DFT results

[r2SCAN+rVV10//rev-vdW-DF2] *CHNH → *CNH + *H on Mo3Si(110) (Si-terminated) (remark: not checked against measurements): ΔrE for separately adsorbed species = 0.77 eV
[PBEsol on HSE06 geometries] alpha-quartz GeO2, point defect B_Ge, charge 0, spin 1/2, about C1 symmetry, nucleus: Ge with 4 O at 1.73 to 1.78 Å, 1.78 Å from the atom with the most spin: Voronoi spin population of the atom = -0.008 electrons
[RPBE] tetragonal CuAl2 [I4/mcm] (remark: not checked against measurements): Schottky formation energy per f.u. (isolated vacancies) = 3.06 eV, formation energy of a well-separated antisite pair = 1.15 eV, formation energy of an Cu Frenkel pair (isolated vacancy and interstitial) = 1.79 eV, formation energy of an Al Frenkel pair (isolated vacancy and interstitial) = 2.96 eV
[HSE06 on r2SCAN geometries] amorphous oxide with a metal composition of In:Ga:Zn = 2:1:1, O atom (of a hydroxyl; neighbours Zn at 2.11 Å (which has 4 O), In at 2.22 Å (4 O), In at 2.26 Å (7 O); H at 0.967 Å; 0.97 Å from the defect) at interstitial H (charge -1; as a hydroxyl; nearest metals Ga at 2.4 Å, In at 2.5 Å, In at 2.6 Å, Zn at 2.7 Å and In at 3.0 Å) (remark: such values missed their lab check; a learned potential made the glass; it may ionize in a larger cell; metals trap two of the electrons, and in HSE06 such forms are almost never as stable as charge +1): ¹⁷O NMR quadrupolar coupling parameter C_Q = -5.60 MHz, asymmetry ηQ of the quadrupole coupling tensor = 0.65